{"formula": "Zr₄Nb₂C₃N₃", "sg": "#12", "case": "C_N⁰ center (site 1 of 2), supercell of 36 atoms", "xc": "DFT-HSE06", "density of states N(E) averaged over approximately EF ± 0.4 eV [states/eV per atom]": 0.219}
{"formula": "Ti₃NbGe₈", "sg": "#21", "case": "Ge_Ti⁰ center (site 1 of 2), supercell of 24 atoms", "xc": "rev-vdW-DF2", "density of states N(E) averaged over approximately EF ± 0.4 eV [states/eV per atom]": 0.391}
{"formula": "CsCl-type iron monosilicide", "case": "Ta_Fe center, 1 out of 16", "xc": "DFT-PBEsol", "density of states N(E) averaged over approximately EF ± 0.4 eV [states/eV per atom]": 0.465}
{"formula": "Ag₉In₂Bi", "sg": "#123", "xc": "DFT-r2SCAN", "density of states N(E) averaged over approximately EF ± 0.4 eV [states/eV per atom]": 0.279}
{"formula": "ordered Si₀.₁₂₅Ge₀.₈₇₅", "sg": "#8", "xc": "DFT (LDA)", "density of states N(E) averaged over approximately EF ± 0.4 eV [states/eV per atom]": 0.072}
{"formula": "Co₃ZnGa₂", "sg": "#123", "xc": "DFT-PBEsol", "density of states N(E) averaged over approximately EF ± 0.4 eV [states/eV per atom]": 0.616, "Hill shear modulus [GPa]": 96.96, "Hill-averaged Young's modulus [GPa]": 249.8, "second-order elastic constant C11 [GPa]": 278.1, "second-order elastic constant C12 [GPa]": 157.7, "second-order elastic constant C13 [GPa]": 154.5}
{"formula": "SrMg₂SnSi", "sg": "#107", "xc": "AM05", "density of states N(E) averaged over approximately EF ± 0.4 eV [states/eV per atom]": 0.370}
{"formula": "Fe4Co3Ni", "sg": "Pmmm", "case": "neutral Fe vacancy (next to 6 Co and 2 Ni), 32-atom cell", "xc": "DFT-PBEsol", "density of states N(E) averaged over approximately EF ± 0.4 eV [states/eV per atom]": 0.849, "DOS spin polarization near EF [%]": -60.13, "total spin moment per cell [μ_B]": 63.85, "largest atomic spin magnetic moment [μ_B]": 2.763}